compound, symmetry, case, method, vacuum work function [eV]
W3Ge2Si4, Fmm2, "(010) surface, 13.9 Å film", PBE, 4.33
SmRbTe2, "R-3m, rhombohedral", "(11-20) facet, thickness t = 4.6 Å", PBEsol, 4.64
L12 FeNi3, Pm-3m, "(111) surface, 6.0 Å film", PBEsol, 5.16
L21 Co2FeGe, -, "(110) facet, thickness t = 8.1 Å", PBEsol, 4.81